Calculated properties

When a single Ag atom on free-standing graphene with a V4 pore formed by removing a C atom together with its three nearest neighbours, 6 rim atoms each capped by one H (in its adsorbed configuration) is calculated with r²SCAN+rVV10, the Bader charge of Ag is 0.42 e, the Hirshfeld moment of Ag is 0.03 μB, the net spin moment is 1 μB and the shortest Ag-C distance is 2.30 Å.